YScGa<sub>4</sub>N<sub>6</sub> (Cm), (001) plane strained biaxially by -1.2% / GLLB-SC / m<sub>h</sub>* (harmonic average over directions): 1.443 m_0